Ca-ended CaSnO3(010) (orthorhombic perovskite structure)/Os(0001) interface; r2SCAN+rVV10 with HSE06 band edges; n-SBH: 0.69 eV